First-principles data

When an In atom (neighbours O at 2.01, 2.07, 2.14, 2.16 and 2.36 Å; nearest metal Ga at 3.29 Å; 4.99 Å from the defect) at an O vacancy (charge +1; the missing O was bonded to 1 In and 2 Ga; nearest metals Ga at 1.9 Å, In at 2.2 Å, Ga at 2.6 Å, Zn at 3.2 Å and Zn at 3.3 Å) in low-density non-crystalline InGaZnO₄ (mass density 4.75 g/cm³) is calculated with HSE06 on r2SCAN geometries (remark: not checked against measurements; a learned potential made the glass; this method's Ga and In couplings were 30 to 70% too small in two measured radicals; the isotropic part lacks core polarization; this form is never the stable one in HSE06), the a_iso(¹¹⁵In) is 157 MHz, the ¹¹⁵In hyperfine interaction along the principal axis of weakest coupling is 153 MHz, the ¹¹⁵In A-tensor principal value (middle by absolute value) is 154 MHz and the largest-magnitude principal value of the ¹¹⁵In hyperfine tensor is 165 MHz.